| Crystal | Symmetry | Functional | Remark | Result |
|---|---|---|---|---|
| rhombohedral InGaAl3N5 | R3m | LDA | doubtful: it includes the strain energy of another functional's geometry | formation energy -1.32 eV/atom |
| Zr$_2$AuZn | Pmmm | r²SCAN | - | density of states within about 0.2 eV of the Fermi level 0.798 states/eV per atom; mean Fermi velocity 4.775 10⁵ m/s; Drude plasma energy (mean over directions) 5.772 eV; resistivity times mean free path, ρλ (mean over directions) 8.812 10⁻¹⁶ Ω m² |